First-principles data

Bi₂Te₃ (space group Fddd), temperature: 600, bands: hse06
functional: Boltzmann transport with scattering in proportion to the density of states (r²SCAN's bands fitted to HSE06's, without spin-orbit coupling)
thermoelectric power of the undoped compound at 600 K, with relaxation time inversely proportional to the density of states: -554 μV/K

RhGeTe (space group Pbca), temperature: 600, bands: hse06
functional: Boltzmann transport with scattering in proportion to the density of states (r²SCAN's bands fitted to HSE06's, with spin-orbit coupling)
thermoelectric power of the undoped compound at 600 K, with relaxation time inversely proportional to the density of states: -423 μV/K